formula & space group & theory & result \\
\hline
SiBr3 & C2/m & r2SCAN+rVV10 & hole effective mass at 6° from the c axis 1.2 m₀; hole effective mass mh* at 6° from the (100) normal 10 m₀; mh* (∥ b) 15 m₀ \\
ReH2Br6 & P21/c & r2SCAN+rVV10 & effective hole mass 12° away from the [10−1] direction 5.3 m₀; mh* (∥ b) 9.5 m₀; effective hole mass 31° away from the [101] direction 11 m₀ \\
Sr4GeN4 & C2/c & r²SCAN & hole effective mass mh* at 4° from the (100) normal 0.98 m₀; hole effective mass at 4° from the c axis 3.3 m₀; mh* (∥ b) 37 m₀ \\
Cs2LiWF6 & Pmmn & r2SCAN+U & mh* (∥ b) 11 m₀; hole effective mass along [100] 22 m₀; mh* (∥ c) 25 m₀ \\